DFT results

1. Pb2SnTiO6 (space group P4/mmm): HSE06 hybrid DFT theoretical VBM–CBM gap 3.04 eV
2. NbSi4Zr (space group Amm2, No. 38), at the lattice parameters of TiNbSi4: LAK theoretical VBM–CBM gap 0.00 eV
3. AgKSc2Se4 (space group P2/m, No. 10): LAK theoretical VBM–CBM gap 1.54 eV
4. rhombohedral BaTiO3 (space group R3m), -3% biaxial strain in the (0001) plane: DFT (PBE) theoretical VBM–CBM gap 2.40 eV; vs experiment: unstrained BaTiO3 (tetragonal, P4mm): band gap 3.2 eV
5. CaF4Pb (space group R-3m, No. 166): GW (G₀W₀@PBE) theoretical VBM–CBM gap 6.97 eV
6. NaAuC2N2 (space group R-3), at 2.5 GPa: HSE06 hybrid DFT theoretical VBM–CBM gap 1.67 eV
7. 3C-CSi (space group F-43m, No. 216): DFT (PBEsol) theoretical VBM–CBM gap 1.24 eV; vs experiment: band gap 2.3 eV (3C, indirect)
8. ordered Cd0.5Zn0.5S (space group P-4m2, No. 115), biaxially strained by +0.5% in the (110) plane: DFT (PBE) theoretical VBM–CBM gap 1.33 eV
9. ordered InP0.75As0.25 (space group Cm, No. 8), biaxially strained by -0.5% in the (010) plane: AM05 theoretical VBM–CBM gap 0.34 eV
10. AsMnNa (space group P4/nmm, No. 129), biaxially strained by +2.4% in the (110) plane: HSE06 hybrid DFT theoretical VBM–CBM gap 1.54 eV
11. Cl6GeK2Sn (space group Pm, No. 6), biaxially strained by -1.5% in the (100) plane: HSE06@PBE theoretical VBM–CBM gap 3.90 eV
12. AlInLaN3 (space group P3m1, No. 156), at the lattice parameters of YAlInN3: r2SCAN meta-GGA theoretical VBM–CBM gap 0.62 eV